Simulation summary

Rb2HfF6(11-20) surface in P-3m1, thickness t = 9.1 Å
functional: DFT-LDA
electron affinity χ: 1.93 eV

Tl2ZnSiTe4 in I-42m, (100) surface, 8.3 Å film
functional: vdW-DF2
electron affinity χ: 4.88 eV

Sc2V3O8(100) surface in C2/m, thickness t = 9.9 Å
functional: r2SCAN meta-GGA
electron affinity χ: 1.27 eV

ordered Ba0.5Sr0.5ZnSn(11-20) surface in P-3m1, thickness t = 9.2 Å
functional: r2SCAN meta-GGA
remark: doubtful: the cells may differ in a second way, such as a distortion that only some of them made, so their differences needn't come from the stated change
electron affinity χ: 3.12 eV

Li2TlCl3 in Immm, (010) surface, 5.1 Å film
functional: mBEEF
electron affinity χ: 2.46 eV

CsH2N in P21/m, (010) surface, 10.4 Å film
functional: HSE06 hybrid DFT
electron affinity χ: 0.89 eV

BeGeN2(110) surface in I-42d, thickness t = 5.9 Å
functional: DFT (PBEsol)
electron affinity χ: 3.99 eV

W2S3Se in P21/m, sheet, 2 layers
functional: HSE06@PBE
electron affinity χ: 3.30 eV

orthorhombic YAlO3(001) surface, thickness t = 10.3 Å
functional: HSE06 hybrid DFT
electron affinity χ: 1.94 eV

PbB2O3F2 in P31m, 2D slab, 1-layer
functional: DFT-LDA
remark: doubtful
electron affinity χ: 6.36 eV

ZrTi2SnSe8, point defect V(Ti) (q = 0) in a sheet, periodic cell with 24 atoms
functional: mTASK
electron affinity χ: 5.18 eV

PbGe2F6(010) surface in C2/m, thickness t = 10.4 Å
functional: r2SCAN meta-GGA
electron affinity χ: 2.16 eV

KO in Cmce, (110) surface, 7.2 Å film
functional: HISS
electron affinity χ: 0.66 eV

ordered HfS1.4Se0.6, 2D slab
functional: r2SCAN meta-GGA
electron affinity χ: 4.98 eV

ordered Ga0.25Al0.75P0.75As0.25(11-20) surface in P3m1, thickness t = 3.9 Å
functional: TM
electron affinity χ: 3.74 eV

Cu2CdIn2Se5(010) surface in Cm, thickness t = 6.2 Å
functional: r2SCAN meta-GGA
electron affinity χ: 4.58 eV